Task: estimate the r2SCAN ΔSCF result for Sb on Ga's site in zinc-blende GaAs (F-43m) (charge 0, atom: As with 3 Ga at 2.47 Å and 1 Sb at 2.69 Å, 2.7 Å from the defect) (remark: such values missed their lab check; one k-point can split like atoms by about 0.3 eV).
Answer: As 3d BE shift vs. pristine crystal 0.14 eV, initial-state As 3d binding-energy shift with respect to the pristine crystal 0.34 eV and screening contribution to the As 3d binding-energy shift with respect to the pristine crystal -0.20 eV

Q: What does ωB97M-V//ωB97X-D3(BJ) give for the gas-phase dissociative ionization e⁻ + Mo(iPr)Cl5 → Mo(iPr)Cl4⁺ (rearranged) + Cl + 2 e⁻ (remark: not checked against measurements)?
A: The thermodynamic energy threshold E_thr at 0 K is 8.79 eV.

Q: What does r2SCAN give for a Zn atom (bonded to 4 O; 3.47 Å from the defect) at an O vacancy (charge 0; the missing O was bonded to 2 In and 2 Zn; nearest metals Zn at 1.7 Å, In at 1.8 Å, In at 2.5 Å, Zn at 2.6 Å and Zn at 3.5 Å) in amorphous mixed oxide of indium, gallium and zinc in the atomic proportions 1:1:2 (remark: such values missed their lab check; a learned potential made the glass)?
A: The ⁶⁷Zn quadrupole coupling C_Q (eQV_zz/h) is 28.5 MHz and the quadrupolar asymmetry parameter ηQ is 0.69.

Task: estimate the LAK on r2SCAN geometries result for an O atom (bonded to 3 In and 1 Zn; to 2 In and 2 Zn without the defect; 2.35 Å from the defect) at an O vacancy (charge +2; the missing O was bonded to 4 In; nearest metals In at 2.4 Å, In at 2.4 Å, In at 2.5 Å, In at 2.7 Å and Zn at 3.0 Å) in amorphous In-Zn oxide (In:Zn = 1:2) (remark: such values missed their lab check; a learned potential made the glass; the structure isn't a minimum in HSE06; the sign means little, as η is near 1).
Answer: ¹⁷O NMR quadrupolar coupling parameter C_Q 3.16 MHz

Q: What does r2SCAN-D4//ωB97X-D3(BJ) give for the abstraction reaction NbCl5 + SiCl3 → NbCl4 + SiCl4 in the gas phase (remark: the same calculation in ωB97M-V missed its lab check on transition metals' reaction enthalpies)?
A: The molar reaction enthalpy ΔrH at T = 298 K is -137.3 kJ/mol.

Q: What does RPBE//r2SCAN+rVV10 give for the etch step (*Ge)(*GeCl)(*Si)SiCl + Cl2(g) → (*Ge)(*Si)SiCl2 + *GeCl2 (Cl2 breaking the Si-Ge dimer bond) on Si0.5Ge0.5(100)(2×1) with one Cl per dimer atom (1.22 nm^2 surface supercell) (remark: not checked against measurements; one random arrangement of the alloy)?
A: The energy of adsorption before the reaction step (negative if bound) is 0.13 eV, the ΔE_rxn (separated reactants → product) is -0.17 eV and the E_rxn at the lowest-energy site found, separated reactants → product is -0.35 eV.

Task: estimate the CCSD(T)//ωB97X-D3(BJ) result for the gas-phase dissociative electron attachment e⁻ + InMe(NEtMe) → InMe + NEtMe⁻ (remark: not checked against measurements).
Answer: thermodynamic energy threshold E_thr at 0 K 0.46 eV

Task: estimate the rev-vdW-DF2 result for Al_4/graphene (most stable configuration found, no reaction with the surface) (remark: the same calculation in r2SCAN+rVV10 missed its lab check).
Answer: Eb/n relative to isolated adatoms (positive = attractive) 0.51 eV, ΔE for detaching one adatom to infinite separation on the surface 1.13 eV, per-atom energy with the bulk metal as zero 1.73 eV, binding energy per atom relative to free atoms (positive = bound) 1.61 eV and splitting energy into 2-atom + 2-atom adsorbed clusters 1.82 eV

Task: estimate the r2SCAN+rVV10 result for anatase TiO2 co-doped with 2 Al on Ti and 2 Cl on O sites per 8 formula units (stress-free P-1 cell, most stable atomic arrangement found) (remark: not checked against measurements).
Answer: mean distance between aluminum and its coordinating neighbours 1.838 Å, shortest Al bond length 1.773 Å, effective number of neighbours coordinating aluminum 4.1, max. Al displacement from ideal site 0.95 Å, mean distance between titanium and its coordinating neighbours 1.910 Å and shortest Ti bond length 1.734 Å

Q: What does RPBE give for P at the Σ5 (310)[001] symmetric tilt grain boundary in fcc Rh (1.09 solute atoms per nm²) (remark: the same calculation in r2SCAN missed its lab check)?
A: The segregation energy at the most stable site, relative to the most stable site in bulk Rh (negative = bound) is -1.73 eV.

Q: What does r2SCAN give for a Zn atom (bonded to 4 O; 3.44 Å from the defect) at an O vacancy (charge +2; the missing O was bonded to 1 In, 1 Ga and 1 Zn; nearest metals Zn at 2.4 Å, In at 2.5 Å, Ga at 2.7 Å, Zn at 3.0 Å and In at 3.2 Å) in low-density amorphous InGaZnO4 (5.53 g/cm³) (remark: such values missed their lab check; a learned potential made the glass)?
A: The ⁶⁷Zn quadrupole coupling C_Q (eQV_zz/h) is 8.4 MHz and the quadrupolar asymmetry parameter ηQ is 0.85.

Q: What does r2SCAN+rVV10 on rescaled r2SCAN geometries give for B bound to the Ru vacancy in ruthenium monosilicide (Pm-3m) (B next to 2 Si and 4 Ru, host Si displaced off the lattice sites, including the vacancy's formation, B taken from B2H6 with release of H2, removed Ru referred to the pure element) (remark: not checked against measurements)?
A: The dissolution energy neglecting zero-point vibrations is 4.21 eV and the solution energy with zero-point vibrational energy (ZPVE) evaluated at the r2SCAN level is 3.89 eV.

Task: estimate the scalar-relativistic ωB97M-V result for the Be–C pair (neutral atoms, isolated) (lowest-lying state found, measured from the free-atom dissociation limit) (remark: not checked against measurements).
Answer: V(r = 0.6 Å) 48.01 eV, V(r = 0.7 Å) 31.29 eV, V(r = 0.8 Å) 20.34 eV, V(r = 0.9 Å) 12.69 eV, V(r = 1 Å) 7.533 eV and V(r = 1.1 Å) 3.962 eV

Task: estimate the ωB97X-D3(BJ) result for the transition state of the gas-phase abstraction Ru(C6H6)(chd) + CH3 → Ru(cyclo[CH2CHCHCHCHCH])(C6H6) + CH4 (doublet path; chd: 1,3-cyclohexadiene).
Answer: C-H distance (breaking bond) 1.27 Å, MBO of the breaking C–H bond 0.57, C-H distance (forming bond) 1.43 Å and Mayer bond order of the forming C-H bond 0.48

Task: estimate the harmonic transition-state theory on RPBE//rev-vdW-DF2 result for the Langmuir–Hinshelwood step NH3* + Cl* → NH2* + HCl* on the (110) surface of Mo precovered with 8.9 Cl per nm² (cell cross-section 1.12 nm^2) (remark: the barrier may be too high, as the path starts above the reactants' lowest state; the layer rearranges into a higher form than its reference, and a lower one may exist).
Answer: log10 of the reverse rate constant in s⁻¹ at 300 °C, per site at unit coverages 5.0

Task: estimate the HSE06-D3//r2SCAN+rVV10 result for SiMe3(NHSiMe3) adsorbed on bare MgO(100) (non-dissociative adsorption, θ = 0.71 nm⁻²) (remark: not checked against measurements).
Answer: adsorption energy (negative if bound) -1.10 eV